Calculated properties

MoOCl4* + Zn* -> MoOCl3* + ZnCl* on Mo (110) | optB88-vdW//rev-vdW-DF2 (remark: the same calculation in rev-vdW-DF2 missed its lab check; only an estimate, as no saddle converged) | activation energy Ea (reference: reactants adsorbed separately): 0.08 eV
CH2CHCHCO* + O* -> CHCHCHCO* + OH* on Ru (0001) | optB88-vdW//rev-vdW-DF2 (remark: the same calculation in rev-vdW-DF2 missed its lab check) | activation energy Ea (reference: reactants adsorbed separately): 1.80 eV
Langmuir–Hinshelwood step CH3CH2OH* + Cl* → CH3CH2O* + HCl* on the (111) surface of Rh precovered with 6.0 Cl per nm², lateral cell area: 1.01 nm² | optB88-vdW//rev-vdW-DF2 (remark: the same calculation in rev-vdW-DF2 missed its lab check on clean surfaces' barriers) | activation energy Ea (reference: reactants adsorbed separately): 1.58 eV | reverse activation energy relative to the separately adsorbed products: 0.59 eV | change in apparent activation energy relative to the clean surface, both measured from the gas phase: 0.27 eV
CH2CC(O)CCHCHC* + O* -> CHCC(O)CCHCHC* + OH* on Ir (111) | rev-vdW-DF2 (remark: this method missed its lab check; close to its periodic image, so may depend on the cell's size; a much lower path may exist) | activation energy Ea (reference: reactants adsorbed separately): 1.31 eV
surface reaction Al(N(CH3)2)2(ads) + ScBr3(ads) → Al(N(CH3)2)2Br(ads) + ScBr2(ads) on Al/Sc-terminated Al3Sc(111) | optB88-vdW//rev-vdW-DF2 (remark: the same calculation in rev-vdW-DF2 missed its lab check; the top lies below the separated reactants or products) | activation energy Ea (reference: reactants adsorbed separately): 0.51 eV
CH3C(C)CH2* + O* -> CH3C(C)CH* + OH* on W (110) | rev-vdW-DF2 (remark: this method missed its lab check) | activation energy Ea (reference: reactants adsorbed separately): 1.25 eV
reaction Ti(N(CH3)2)2Cl* + Al(CH3)3Cl* → Ti(N(CH3)2)2(CH3)Cl* + Al(CH3)2Cl* on Al-terminated Al3Ti(110) | rev-vdW-DF2 (remark: this method missed its lab check) | activation energy Ea (reference: reactants adsorbed separately): 1.19 eV
reaction between surface-bound Ta(NH)F5 and one hydrogen adatom to give Ta(NH)F4 and HF, both adsorbed, on the N-terminated (10-11) face of epsilon-phase TaN | r2SCAN+rVV10//rev-vdW-DF2 (remark: the same calculation in rev-vdW-DF2 missed its lab check; freeing the products takes more than this barrier; the barrier may be far too high, as the path may not begin at the reactant's lowest pose; only an estimate, as no saddle converged; a reactant or product has no intact minimum) | activation energy Ea (reference: reactants adsorbed separately): 1.42 eV